DFT results

HSE06 hybrid DFT run on A-La2O3, vanadium at the lanthanum position, charge +1, spin 1/2, about Cs symmetry, nucleus: O with 1 V at 1.86 Å and 3 La at 2.56 to 2.62 Å, 1.86 Å from the atom with the most spin finished: ¹⁷O HFC principal value A_ii (lowest in magnitude) = 8.37 MHz, ¹⁷O principal hyperfine coupling constant (middle by magnitude) = 9.46 MHz, ¹⁷O principal hyperfine coupling constant (largest in magnitude) = -19.3 MHz, core spin-polarisation contribution to A_iso(¹⁷O) = 4.52 MHz
HSE06 hybrid DFT run on α-Al2O3 [#167], Mg_{Al}–Mg_{Al} pair, charge 0, spin 1, about Ci symmetry, nucleus: O with 4 Al at 1.87 to 2.04 Å, 2.51 Å from the atom with the most spin, mean of 2 alike finished: ¹⁷O HFC principal value A_ii (lowest in magnitude) = 3.24 MHz, ¹⁷O principal hyperfine coupling constant (middle by magnitude) = 3.28 MHz, ¹⁷O principal hyperfine coupling constant (largest in magnitude) = -31.2 MHz, core spin-polarisation contribution to A_iso(¹⁷O) = 9.53 MHz
HSE06 hybrid DFT run on anatase TiO2 [#141], Y_{Ti}–Al_{Ti} pair, charge -1, spin 1/2, about Cs symmetry, nucleus: O with 1 Al at 1.89 Å and 2 Ti at 1.89 to 1.99 Å, 2.64 Å from the atom with the most spin, mean of 2 alike (remark: this charge is never the stable one) finished: ¹⁷O HFC principal value A_ii (lowest in magnitude) = -3.43 MHz, ¹⁷O principal hyperfine coupling constant (middle by magnitude) = -3.52 MHz, ¹⁷O principal hyperfine coupling constant (largest in magnitude) = -20.3 MHz, core spin-polarisation contribution to A_iso(¹⁷O) = 4.48 MHz
HSE06 hybrid DFT run on beta-Ga2O3 [#12], Li_{Ga} defect, charge -1, spin 1/2, on the Ga site with 4 O at a mean 1.84 Å, about Cs symmetry, nucleus: O with 2 Ga at 1.78 to 1.84 Å and 1 Li at 1.83 Å, 2.94 Å from the atom with the most spin, mean of 2 alike finished: ¹⁷O HFC principal value A_ii (lowest in magnitude) = 0.29 MHz, ¹⁷O principal hyperfine coupling constant (middle by magnitude) = 0.36 MHz, ¹⁷O principal hyperfine coupling constant (largest in magnitude) = -9.82 MHz, core spin-polarisation contribution to A_iso(¹⁷O) = 2.62 MHz
HSE06 hybrid DFT run on monoclinic HfO2 [#14], S_{O}–Al_{Hf} pair, charge 0, spin 1/2, on the O site with 3 Hf at a mean 2.08 Å, about C1 symmetry, nucleus: O with 3 Hf at 2.09 to 2.12 Å, 3.04 Å from the atom with the most spin (remark: this charge is never the stable one) finished: ¹⁷O HFC principal value A_ii (lowest in magnitude) = -1.59 MHz, ¹⁷O principal hyperfine coupling constant (middle by magnitude) = -1.63 MHz, ¹⁷O principal hyperfine coupling constant (largest in magnitude) = -11.3 MHz, core spin-polarisation contribution to A_iso(¹⁷O) = 2.46 MHz
HSE06 hybrid DFT run on ordered Hf0.5Zr0.5O2 [#7], Si_{Hf}–Si_{Hf} pair, polar orthorhombic phase, Hf and Zr in alternate (001) planes, charge -1, spin 1/2, about C1 symmetry, nucleus: O with 1 Si at 1.67 Å and 2 Zr at 2.19 to 2.38 Å, 2.38 Å from the atom with the most spin (remark: this charge is never the stable one) finished: ¹⁷O HFC principal value A_ii (lowest in magnitude) = 1.74 MHz, ¹⁷O principal hyperfine coupling constant (middle by magnitude) = 2.28 MHz, ¹⁷O principal hyperfine coupling constant (largest in magnitude) = -7.67 MHz, core spin-polarisation contribution to A_iso(¹⁷O) = 1.87 MHz
HSE06 hybrid DFT run on wurtzite AlN [P63mc], Ga on Al's site next to O on N's site, charge 0, spin 1/2, about Cs symmetry, nucleus: O with 3 Al at 1.81 to 1.83 Å, part of the defect, 2.51 Å from the atom with the most spin (remark: this charge is never the stable one) finished: ¹⁷O HFC principal value A_ii (lowest in magnitude) = -179 MHz, ¹⁷O principal hyperfine coupling constant (middle by magnitude) = -179 MHz, ¹⁷O principal hyperfine coupling constant (largest in magnitude) = -235 MHz, core spin-polarisation contribution to A_iso(¹⁷O) = 12.0 MHz
HSE06 hybrid DFT run on monoclinic ZrO2 [P21/c], Hf on Zr's site next to Nb on Zr's site, charge -1, spin 1, about C1 symmetry, nucleus: O with 2 Zr at 2.01 to 2.09 Å and 1 Nb at 2.14 Å, 2.14 Å from the atom with the most spin finished: ¹⁷O HFC principal value A_ii (lowest in magnitude) = 0.57 MHz, ¹⁷O principal hyperfine coupling constant (middle by magnitude) = 3.30 MHz, ¹⁷O principal hyperfine coupling constant (largest in magnitude) = 6.02 MHz, core spin-polarisation contribution to A_iso(¹⁷O) = 0.92 MHz
HSE06 hybrid DFT run on rutile GeO2, V_{O}–As_{Ge} pair, charge 0, spin 1/2, about Cs symmetry, nucleus: O with 2 Ge at 1.83 to 1.92 Å and 1 As at 1.97 Å, 1.92 Å from the atom with the most spin (remark: this charge is never the stable one) finished: ¹⁷O HFC principal value A_ii (lowest in magnitude) = -10.8 MHz, ¹⁷O principal hyperfine coupling constant (middle by magnitude) = -11.4 MHz, ¹⁷O principal hyperfine coupling constant (largest in magnitude) = -56.1 MHz, core spin-polarisation contribution to A_iso(¹⁷O) = 12.0 MHz
HSE06 hybrid DFT run on zincite (ZnO), Tc on Zn's site, charge +2, spin 1/2, about Cs symmetry, nucleus: O with 3 Zn at 1.95 to 1.97 Å and 1 Tc at 2.15 Å, 2.15 Å from the atom with the most spin (remark: the ground state is unsure; rough, as it's sensitive to the k-mesh) finished: ¹⁷O HFC principal value A_ii (lowest in magnitude) = -1.81 MHz, ¹⁷O principal hyperfine coupling constant (middle by magnitude) = 2.99 MHz, ¹⁷O principal hyperfine coupling constant (largest in magnitude) = 4.95 MHz, core spin-polarisation contribution to A_iso(¹⁷O) = -0.12 MHz
HSE06 hybrid DFT run on tetragonal SrTiO3 [I4/mcm], Al on Ti's site next to F on O's site, charge +1, spin 1/2, on the O site with 4 Sr and 2 Ti at a mean 2.49 Å, about C1 symmetry, nucleus: O with 1 Al at 1.88 Å, 1 Ti at 1.90 Å and 3 Sr at 2.75 to 2.80 Å, 2.71 Å from the atom with the most spin (remark: some of the distortion may be the host's own) finished: ¹⁷O HFC principal value A_ii (lowest in magnitude) = 1.18 MHz, ¹⁷O principal hyperfine coupling constant (middle by magnitude) = 1.39 MHz, ¹⁷O principal hyperfine coupling constant (largest in magnitude) = -6.74 MHz, core spin-polarisation contribution to A_iso(¹⁷O) = 2.21 MHz
HSE06 hybrid DFT run on zircon-type HfSiO4, Ni_{Hf} defect, charge 0, spin 1, about C1 symmetry, nucleus: O with 1 Si at 1.61 Å, 1 Ni at 2.04 Å and 1 Hf at 2.21 Å, 2.04 Å from the atom with the most spin finished: ¹⁷O HFC principal value A_ii (lowest in magnitude) = -22.2 MHz, ¹⁷O principal hyperfine coupling constant (middle by magnitude) = -22.4 MHz, ¹⁷O principal hyperfine coupling constant (largest in magnitude) = -32.3 MHz, core spin-polarisation contribution to A_iso(¹⁷O) = 1.61 MHz
HSE06 hybrid DFT run on cubic Y2O3, N_{O}–Ge_{Y} pair, charge +1, spin 1/2, on the Y site with 6 O at a mean 2.28 Å, about C1 symmetry, nucleus: O with 1 Ge at 1.83 Å and 3 Y at 2.38 to 2.48 Å, 2.84 Å from the atom with the most spin finished: ¹⁷O HFC principal value A_ii (lowest in magnitude) = -1.58 MHz, ¹⁷O principal hyperfine coupling constant (middle by magnitude) = -1.79 MHz, ¹⁷O principal hyperfine coupling constant (largest in magnitude) = -13.0 MHz, core spin-polarisation contribution to A_iso(¹⁷O) = 2.77 MHz
HSE06 hybrid DFT run on MgO, Sc_{Mg}–Ga_{Mg} pair, charge +1, spin 1/2, about C2v symmetry, nucleus: O with 4 Mg at 2.02 to 2.14 Å and 1 Sc at 2.10 Å, 2.36 Å from the atom with the most spin, mean of 2 alike (remark: this charge is never the stable one) finished: ¹⁷O HFC principal value A_ii (lowest in magnitude) = -112 MHz, ¹⁷O principal hyperfine coupling constant (middle by magnitude) = -112 MHz, ¹⁷O principal hyperfine coupling constant (largest in magnitude) = -152 MHz, core spin-polarisation contribution to A_iso(¹⁷O) = 8.94 MHz
HSE06 hybrid DFT run on tetragonal ZrSiO4 [#141], V_{Zr} defect, charge -1, spin 1/2, about C1 symmetry, nucleus: O with 1 Si at 1.61 Å and 2 Zr at 2.14 to 2.29 Å, 2.75 Å from the atom with the most spin (remark: this charge is never the stable one; the state is in doubt) finished: ¹⁷O HFC principal value A_ii (lowest in magnitude) = 2.87 MHz, ¹⁷O principal hyperfine coupling constant (middle by magnitude) = 3.02 MHz, ¹⁷O principal hyperfine coupling constant (largest in magnitude) = -9.40 MHz, core spin-polarisation contribution to A_iso(¹⁷O) = 3.18 MHz
HSE06 hybrid DFT run on bixbyite In2O3 [#206], V_{In}–Hf_{In} pair, charge -1, spin 1/2, on the In site with 6 O at a mean 2.18 Å and the In site with 6 O at a mean 2.19 Å, about C1 symmetry, nucleus: O with 3 In at 2.16 to 2.30 Å, with the most spin (remark: this charge is never the stable one) finished: ¹⁷O HFC principal value A_ii (lowest in magnitude) = 84.0 MHz, ¹⁷O principal hyperfine coupling constant (middle by magnitude) = 84.6 MHz, ¹⁷O principal hyperfine coupling constant (largest in magnitude) = -302 MHz, core spin-polarisation contribution to A_iso(¹⁷O) = 111 MHz